DFT results

MgCd2Sn2S5 (R-3m)
functional: mBEEF
average volume per atom: 21.6 A^3/atom